Calculated properties

Compound  Symmetry  Case  Functional  Remark  Result
tetragonal Ti₄AuTl₃  P4/mmm, no. 123  -  SCAN+rVV10  -  average DOS within approximately ±0.2 eV of the Fermi level 0.818 states/eV per atom
La2SnO2  I4/mmm  -  AM05  -  average DOS within approximately ±0.2 eV of the Fermi level 0.436 states/eV per atom
monoclinic HfV₂TiN₂  Pm, no. 6  -  SCAN  doubtful: the cell's symmetry or starting geometry may have kept it from a lower structure  average DOS within approximately ±0.2 eV of the Fermi level 0.668 states/eV per atom
orthorhombic FeRhNi₄  Amm2, no. 38  (001)-plane biaxial strain: -1%  PBEsol  -  average DOS within approximately ±0.2 eV of the Fermi level 1.000 states/eV per atom; spin polarisation near the Fermi level -50.64 %; highest spin magnetic moment among all atomic sites 2.777 μB; energy relative to the unstrained structure 2.957 meV per atom; average in-plane normal stress (+ tensile, − compressive) -4.057 GPa
hexagonal Co₇Ag  P6̄m2, no. 187  -  PBEsol  -  average DOS within approximately ±0.2 eV of the Fermi level 0.744 states/eV per atom; spin polarisation near the Fermi level -58.40 %; highest spin magnetic moment among all atomic sites 1.636 μB
tetragonal FeCo₂PtN  P4/mmm, no. 123  P = 3 GPa  LDA  -  average DOS within approximately ±0.2 eV of the Fermi level 0.957 states/eV per atom; spin polarisation near the Fermi level -48.40 %; highest spin magnetic moment among all atomic sites 2.427 μB
tetragonal SrMg₆Al₂  P4/mmm, no. 123  (001)-plane biaxial strain: +0.75%  PBEsol  -  average DOS within approximately ±0.2 eV of the Fermi level 0.394 states/eV per atom; energy relative to the unstrained structure 0.445 meV per atom; average in-plane normal stress (+ tensile, − compressive) 0.428 GPa
MoIrNi  P21/m  -0.5% biaxial strain in the (001) plane  PBEsol  -  average DOS within approximately ±0.2 eV of the Fermi level 0.747 states/eV per atom; energy relative to the unstrained structure 0.887 meV per atom; average in-plane normal stress (+ tensile, − compressive) -2.229 GPa
tetragonal Hf₅Mn₄Co  P4/mmm, no. 123  at the lattice parameters of Hf₅Ru₄Co  LDA  -  average DOS within approximately ±0.2 eV of the Fermi level 1.068 states/eV per atom; spin polarisation near the Fermi level -53.60 %; highest spin magnetic moment among all atomic sites 1.008 μB
rhombohedral Y₃C₂  R3̄m, no. 166  (112̄0)-plane biaxial strain: +1.6%  PBEsol  -  average DOS within approximately ±0.2 eV of the Fermi level 0.366 states/eV per atom; energy relative to the unstrained structure 3.906 meV per atom; average in-plane normal stress (+ tensile, − compressive) 1.877 GPa
monoclinic MoSn₂S₄Se₂  C2/m, no. 12  (001)-plane biaxial strain: +2%  rev-vdW-DF2  -  average DOS within approximately ±0.2 eV of the Fermi level 0.497 states/eV per atom; spin polarisation near the Fermi level 22.08 %; highest spin magnetic moment among all atomic sites 0.571 μB; energy relative to the unstrained structure 6.316 meV per atom; average in-plane normal stress (+ tensile, − compressive) 2.238 GPa
1T-Nb₂CS₂  P3̄m1, no. 164  -  LDA  -  average DOS within approximately ±0.2 eV of the Fermi level 0.296 states/eV per atom
Sc4RhCu2In  R-3m  at 4 GPa  r2SCAN  -  average DOS within approximately ±0.2 eV of the Fermi level 0.590 states/eV per atom
Ru2NiAl  Fm-3m  -  WC  -  average DOS within approximately ±0.2 eV of the Fermi level 1.139 states/eV per atom; Fermi-surface average of vF 2.738 10⁵ m/s
TaNbC2  P-3m1  at 16 GPa  rSCAN  doubtful  average DOS within approximately ±0.2 eV of the Fermi level 0.438 states/eV per atom
monoclinic Ge₂PbC₂  C2/m, no. 12  -  SOGGA  doubtful: the k-mesh, or the interpolation on it, may be too coarse  average DOS within approximately ±0.2 eV of the Fermi level 0.320 states/eV per atom